Computed values

At the PET-MAD-S 1.6+D3(BJ) (machine-learned potential) level, W2Mo2S5Se3 in Cm shows an E$_{form}$ of -0.91 eV per atom.

According to HSE06@PBE, the (110) surface of Si in C2/m (13.9 Å film, hydrogen-capped) has an electron affinity (EA) of 3.41 eV.

At the PET-MAD-S 1.6 (machine-learned potential) level, a Bi substitutional on Si in C$_2$SiTa in P6$_3$mc, no. 186 (1 in 8) shows a substitutional energy of 4.28 eV.

According to Stillinger-Weber (force field), Cd$_2$Hg$_3$Te$_6$Zn in Cm, no. 8 has an incompressibility of 44 GPa.